Calculated properties

Crystal; System; Functional; Remark; Result
clean (0001) facet of Ru; reaction FC6H4NH2 → C6H5FN* + H* (by N-H scission), 10 Pa gas pressure, 1.01 nm² cell; transition-state theory on optB88-vdW//r2SCAN+rVV10; "r2SCAN+rVV10 missed its lab check on sticking probabilities; assumes that the H is carried off; with estimated vibrations"; "lg(r_net / s⁻¹) per site, competing pathways excluded, T = 150 °C 3.5; lg(r_net / s⁻¹) per site, competing pathways excluded, T = 250 °C 4.3; lg(r_net / s⁻¹) per site, competing pathways excluded, T = 350 °C 4.3; lg(r_net / s⁻¹) per site, competing pathways excluded, T = 450 °C 4.3"
amorphous SiO2 with 4.1×10¹⁴ OH/cm²; "reaction O-[C6H12BO2]* + MoO2Cl2 → O-MoOCl2(O[C6H12BO2])* at a full inhibitor layer of pinacolborane (bound by HBpin + H* → BC6H12O2* + H2; 2.8 per nm²), less one molecule per cell,, 10 Pa gas pressure, 1.45 nm² cell"; transition-state theory on r2SCAN+rVV10; "not checked against measurements; one patch of a glass that a learned potential made; the product can fall back, so it assumes a further step that takes 1 s; the slab has a lower form; with estimated vibrations"; "lg(r_net / s⁻¹) per site, competing pathways excluded, T = 250 °C -12.1; lg(r_net / s⁻¹) per site, competing pathways excluded, T = 400 °C -12.5; lg(r_net / s⁻¹) per site, competing pathways excluded, T = 550 °C -12.8"
amorphous Si3N4 with surface densities of 4.3 NH2 and 4.3 NH per nm²; reaction Ge2H6 → Ge2H5* + H* (with the H going to the surface's N, opening one of the surface's Si-N bonds), 10 Pa gas pressure, 1.16 nm² cell; transition-state theory on HSE06-D3(BJ)//r2SCAN+rVV10; "r2SCAN+rVV10 missed its lab check on sticking probabilities; its edge-sharing tetrahedra may be unusually reactive; one patch of a glass that a learned potential made; the product can fall back, so it assumes a further step that takes 1 s; the slab has a lower form; with estimated vibrations"; "lg(r_net / s⁻¹) per site, competing pathways excluded, T = 150 °C -9.6; lg(r_net / s⁻¹) per site, competing pathways excluded, T = 250 °C -10.1; lg(r_net / s⁻¹) per site, competing pathways excluded, T = 350 °C -10.5; lg(r_net / s⁻¹) per site, competing pathways excluded, T = 450 °C -10.7"
clean (110) facet of W; "reaction MoF6 → MoF5* + F* at a full inhibitor layer of pyridine (bound by pyridine → C5H4N* + ½ H2; 4.7 per nm²), 10 Pa gas pressure, 1.48 nm² cell"; transition-state theory on optB88-vdW//r2SCAN+rVV10; "not checked against measurements; each molecule is taken to wait as the bound ion; from a constrained structure, not a true saddle; other bonds change too; the adsorbed precursor is ionized, so this holds only at about one per cell; the inhibitors move aside, over an unknown barrier; the product can fall back, so it assumes a further step that takes 1 s; the top may be a constrained point on the way into the layer; with estimated vibrations"; "lg(r_net / s⁻¹) per site, competing pathways excluded, T = 250 °C -12.0; lg(r_net / s⁻¹) per site, competing pathways excluded, T = 400 °C -9.6; lg(r_net / s⁻¹) per site, competing pathways excluded, T = 550 °C -8.2"